Calculated properties

DFT-HSE06 predicts that the (110) surface of monoclinic Ca2Zr3O8 (space group C2/m, no. 12) (terminated by O over O and Ca, from the bulk band edges) has an electron affinity (EA) of 1.92 eV.

DFT-HSE06 gives a substitutional Ga impurity at the Si site next to a substitutional Sc impurity at the Si site in 4H-silicon carbide a binding energy Eb (isolated defects minus complex) for Ga_Si[0] + Sc_Si[0] → (Ga_Si-Sc_Si)[0] of 0.37 eV, a binding energy Eb (isolated defects minus complex) for Ga_Si[−1] + Sc_Si[0] → (Ga_Si-Sc_Si)[−1] of 0.26 eV and a binding energy Eb (isolated defects minus complex) for Ga_Si[−1] + Sc_Si[−1] → (Ga_Si-Sc_Si)[−2] of -0.48 eV.